DFT results

MnS2 (No. 227) | MACE-MPA-0 (machine-learned potential) | ΔE relative to Pnnm -20.32 meV/atom
pyrite-type FeTe2 (Pa-3) | GGA-PBE (remark: doubtful: it includes the strain energy of another functional's geometry) | ΔE relative to Pnnm 45.05 meV/atom
SrCl2 (I41/amd) | GGA-PBE (remark: doubtful: it includes the strain energy of another functional's geometry) | ΔE relative to Pnnm 9.08 meV/atom
CoSb2 (No. 205) | GGA-PBE (remark: doubtful: it includes the strain energy of another functional's geometry) | ΔE relative to Pnnm 142.7 meV/atom
InSe (No. 58), initial space group P21/c | GGA-PBEsol | ΔE relative to Pnnm -0.29 meV/atom
AgAs2 (No. 140) | DFT-LDA (remark: doubtful: it includes the strain energy of another functional's geometry) | ΔE relative to Pnnm 61.13 meV/atom
InS (F-43m) | PET-OMAD-S (machine-learned potential) | ΔE relative to Pnnm 338.3 meV/atom
CoTe2 (Pa-3) | LDA (VWN) (remark: doubtful: it includes the strain energy of another functional's geometry) | ΔE relative to Pnnm -0.69 meV/atom
PtGe2 (No. 191) | DFT-LDA (remark: doubtful: it includes the strain energy of another functional's geometry) | ΔE relative to Pnnm 637.4 meV/atom